Calculated properties

r2SCAN meta-GGA gives Sr$_4$Hf$_3$ZrO$_{12}$ in P$\bar{1}$ a lattice constant a of 5.775 Å, a lattice constant b of 5.808 Å and a lattice constant c of 8.176 Å.

AM05 gives the (11-20) surface of LaNiO3 in R-3c (10.8 Å film) a work function of 5.20 eV.

r2SCAN meta-GGA predicts that the (0001) surface of Cu3Si in P63/mmc (4.1 Å film) has a surface energy of 1.26 J/m².

r2SCAN+D4 gives a neutral phosphorus vacancy (next to 1 Al, 2 Ga and 1 In) in InGaAlP$_3$ in P2$_1$ (24-atom cell, chemical potentials of the pure elements) a formation energy of 3.51 eV.